compound; system; theory; remark; result
Ni at the Σ11 (113)[1-10] symmetric tilt grain boundary in bcc Mo; one solute atom per 0.99 nm²; RPBE; only its sign in r2SCAN was checked against measurements; Rice-Wang strengthening energy per solute atom (positive = strengthening, negative = embrittling), solute in its most stable site on either fracture surface -0.09 eV
grain-boundary Zr in fcc Cu (Σ19 symmetric tilt, (331) plane, [1-10] axis); A = 1.11 nm² per solute; RPBE; only its sign in r2SCAN was checked against measurements; Δ(2γ_int) per solute atom in the Rice-Wang model, solute in the as-cleaved position (negative = embrittling) 0.82 eV